InGaZnO<sub>4</sub> in the amorphous phase, O atom (bonded to 2 In and 2 Zn; 3.12 Å from the defect) at an O vacancy holding one H (charge -1; as H on metal; the missing O was bonded to 2 Ga and 1 Zn; nearest metals Ga at 1.9 Å, Zn at 2.5 Å, Ga at 2.9 Å, Ga at 3.1 Å and In at 3.6 Å) by r2SCAN meta-GGA (remark: not checked against measurements; a learned potential made the glass; metals trap two of the electrons, and in HSE06 such forms are almost never as stable as charge +1; includes a lasting rearrangement of the glass; without the cell's charged background, about 0.2 eV higher per unit of positive charge; with the core hole its sign may differ) => initial-state contribution to the O 1s binding energy shift from the average over O atoms in the defect-free film -0.53 eV, ΔE<sub>B</sub>(O 1s, initial state) with respect to the same site in the defect-free cell 0.18 eV